YSc₂In₂N₅ (space group C2/c) | DFT (r2SCAN) | computed band-gap energy 1.94 eV
C3H5ClN2Se (space group P21/c) | HSE06+D3 | computed band-gap energy 5.16 eV
ReNiSn (space group P4/nmm) | PET-OMat-S (machine-learned potential) | energy relative to the F-43m ordering -66.87 meV per atom
Hf₃Rh₂PdAl₃ (space group P-62m) | DFT (r2SCAN) | electronic density of states near the Fermi level (within about 0.2 eV) 0.431 states/eV per atom
neptunium (space group P4/nmm), +2.4% biaxial strain in the (001) plane | PBEsol+SOC | electronic density of states near the Fermi level (within about 0.2 eV) 2.899 states/eV per atom | average Fermi velocity 1.434 10⁵ m/s
SbI₂ (space group C2/m) | M06-SX | computed smallest direct gap 1.267 eV
LaMnRuP₂ (space group F222) | hybrid DFT (HSE06) | electronic density of states near the Fermi level (within about 0.4 eV) 0.414 states/eV per atom
ScCo (space group Cmcm), on the lattice of YCo | MVS (remark: doubtful) | average Fermi velocity 2.510 10⁵ m/s